According to r²SCAN on HSE06 geometries, the N_O–N_O pair in o-hafnia [Pca21] (charge -1, spin 1/2, on the O site with 3 Hf at a mean 2.10 Å and the O site with 4 Hf at a mean 2.18 Å, about C1 symmetry, nucleus: Hf with 2 N at 2.10 to 2.15 Å and 5 O at 2.12 to 2.21 Å, 2.1 Å from the atom with the most spin) (remark: this charge is never the stable one; the electron may be partly the host's own) has a spin density integrated over the atom's Voronoi cell of -0.013 electrons.